First-principles data

Pt3Si (Pm-3m) by PBEsol => computed energy band gap 0.00 eV
NbCr3Al2C2 (P3m1) by HSE06 => computed energy band gap 0.00 eV
TiZr2C2 (Immm), +3% biaxial strain in the (001) plane, other dimensions held by HSE06 => computed energy band gap 0.00 eV
NaPbSeF (P4/nmm) by optB88-vdW => computed energy band gap 1.49 eV